{"compound": "ordered Hf0.5Zr0.5O2", "space_group": "#7", "system": "aluminum–aluminum defect pair (Al(Hf)–Al(Hf)), polar orthorhombic phase, Hf and Zr in alternate (001) planes, charge -1, spin 1/2, about C1 symmetry, nucleus: Al with 5 O at 1.86 to 2.21 Å, part of the defect, 2.75 Å from the atom with the most spin", "method": "r2SCAN on HSE06 geometries", "remark": "this charge is never the stable one", "quadrupole coupling constant C_Q(²⁷Al) [MHz]": 6.49, "N↑ − N↓ in the atom's Voronoi cell [electrons]": -0.002}